Calculated properties

[r²SCAN+rVV10] single Al atom on suspended pristine single-layer 1H-MoS₂, 2% biaxial tension applied (remark: not checked against measurements): ΔE‡ for passage through the sheet, relative to the landing site = 2.74 eV
[HSE06+rVV10 on r²SCAN+rVV10 geometries] Y single atom on suspended monolayer h-BN containing a four-atom vacancy cluster (N + 3 nearest neighbours) (remark: not checked against measurements; leaving the opening costs more; this method shows no barrier at that structure): ΔE‡ for passage through the sheet, relative to the landing site = -0.01 eV
[HSE06+rVV10 on r²SCAN+rVV10 geometries] Ga adatom on a free-standing 1H-WS₂ monolayer containing a single top-layer S vacancy (remark: not checked against measurements): penetration barrier from above, relative to the landing site = 5.75 eV, through-sheet diffusion barrier from below, starting at the landing site = 5.16 eV
[rev-vdW-DF2 on r²SCAN+rVV10 geometries] Sc adatom on a free-standing 1H-WSe₂ monolayer containing a single top-layer Se vacancy (remark: not checked against measurements): penetration barrier from above, relative to the landing site = 4.28 eV, through-sheet diffusion barrier from below, starting at the landing site = 1.53 eV
[HSE06+rVV10 on r²SCAN+rVV10 geometries] one tungsten atom on an unsupported 1H-WSe₂ monolayer with two neighbouring selenium vacancies on the upper side (remark: not checked against measurements; from below, a trap on the path costs more to leave; leaving the opening costs more): penetration barrier from above, relative to the landing site = 1.53 eV
[r²SCAN+rVV10] InSe monolayer, free-standing, with one top-side Se point vacancy and one Pd atom (remark: not checked against measurements; a trap on the path costs more to leave; from below, a trap on the path costs more to leave): penetration barrier from above, relative to the landing site = 1.54 eV, through-sheet diffusion barrier from below, starting at the landing site = 0.13 eV
[HSE06+rVV10 on r²SCAN+rVV10 geometries] one Al atom on a free-standing 1H-WSe₂ monolayer with a top-bottom Se vacancy pair at the closest possible separation (remark: not checked against measurements; assumes that the spin changes freely): ΔE‡ for passage through the sheet, relative to the landing site = 1.87 eV
[r²SCAN+rVV10] one Mg adatom on free-standing monolayer h-BN with a four-atom hole (one N and its three neighbours) whose 6 rim atoms each carry one H (remark: not checked against measurements): ΔE‡ for passage through the sheet, relative to the landing site = 1.80 eV
[RPBE on r²SCAN+rVV10 geometries] one Au atom on free-standing graphene with a single C vacancy, at 2% biaxial tension (remark: not checked against measurements; leaving the opening costs more): ΔE‡ for passage through the sheet, relative to the landing site = 2.27 eV
[HSE06+rVV10 on r²SCAN+rVV10 geometries] single Sr adatom on a free-standing pristine 1T-PtSe₂ monolayer (remark: not checked against measurements; may not be converged): ΔE‡ for passage through the sheet, relative to the landing site = 3.34 eV
[RPBE on r²SCAN+rVV10 geometries] one Fe atom on a perfect hexagonal SiO₂ bilayer sheet without a substrate (remark: not checked against measurements): ΔE‡ for passage through the sheet, relative to the landing site = 0.87 eV
[r²SCAN+rVV10] single Sr atom on freestanding pristine monolayer 1H-MoSe₂ (remark: not checked against measurements; assumes that the spin changes freely): ΔE‡ for passage through the sheet, relative to the landing site = 5.32 eV
[rev-vdW-DF2 on r²SCAN+rVV10 geometries] single Sc atom on free-standing graphene with a mono-H-terminated divacancy (4 rim atoms, one H each) (remark: not checked against measurements; leaving the opening costs more): ΔE‡ for passage through the sheet, relative to the landing site = 0.61 eV, Eb for penetration through the sheet, from the most stable site = 0.82 eV
[r²SCAN+rVV10 on rev-vdW-DF2 geometries] single Hf atom on freestanding pristine monolayer 1H-TaS₂ (remark: not checked against measurements; noisy, as this method makes the sheet falsely magnetic): ΔE‡ for passage through the sheet, relative to the landing site = 3.75 eV
[RPBE on r²SCAN+rVV10 geometries] single Zr atom on unsupported graphene with a six-carbon hole (one ring) functionalized with F, one per rim atom on all 6 rim atoms (remark: not checked against measurements; a trap on the path costs more to leave): ΔE‡ for passage through the sheet, relative to the landing site = 0.32 eV
[rev-vdW-DF2] Cu adatom on a free-standing 1H-TaS₂ monolayer containing a single top-layer S vacancy (remark: not checked against measurements): penetration barrier from above, relative to the landing site = 2.75 eV, through-sheet diffusion barrier from below, starting at the landing site = 2.29 eV
[HSE06+rVV10 on r²SCAN+rVV10 geometries] isolated Mn atom on suspended defect-free graphene, strained 4% biaxially in tension (remark: not checked against measurements; assumes that the spin changes freely): ΔE‡ for passage through the sheet, relative to the landing site = 5.96 eV
[r²SCAN+rVV10] individual K atom on a free-standing 1H-WSe₂ membrane with a defect cut from its upper face by removing one W and three Se atoms bonded to it (remark: not checked against measurements): penetration barrier from above, relative to the landing site = 2.54 eV, through-sheet diffusion barrier from below, starting at the landing site = 2.50 eV
[HSE06+rVV10 on r²SCAN+rVV10 geometries] 1T-TiS₂ monolayer, free-standing, with adjacent upper-face and lower-face S vacancies at minimum separation and one Cr atom (remark: not checked against measurements; the empty opening is metastable; assumes that the spin changes freely): ΔE‡ for passage through the sheet, relative to the landing site = 1.53 eV
[rev-vdW-DF2 on r²SCAN+rVV10 geometries] single Ta adatom on a free-standing pristine 1T-SnS₂ monolayer (remark: not checked against measurements; may not be converged; a trap on the path costs more to leave): ΔE‡ for passage through the sheet, relative to the landing site = 1.55 eV
[RPBE on r²SCAN+rVV10 geometries] Mn single atom on pristine GaSe monolayer, free-standing (remark: not checked against measurements; a trap on the path costs more to leave): ΔE‡ for passage through the sheet, relative to the landing site = 0.53 eV
[r²SCAN+rVV10] one Mn atom on free-standing monolayer 1T-TiS2 with one S vacancy in the upper face (remark: not checked against measurements): penetration barrier from above, relative to the landing site = 2.04 eV, through-sheet diffusion barrier from below, starting at the landing site = 2.01 eV
[RPBE on r²SCAN+rVV10 geometries] single Ti atom on suspended 1H-MoS₂ monolayer with a 21.8° 5-7 tilt grain boundary having Mo-Mo bonds (remark: not checked against measurements; assumes that the spin changes freely; leaving the opening costs more): ΔE‡ for passage through the sheet, relative to the landing site = 1.17 eV
[rev-vdW-DF2 on r²SCAN+rVV10 geometries] one zirconium atom on an unsupported 1H-MoS₂ monolayer with two neighbouring sulfur vacancies on the upper side (remark: not checked against measurements): penetration barrier from above, relative to the landing site = 4.02 eV, through-sheet diffusion barrier from below, starting at the landing site = 0.99 eV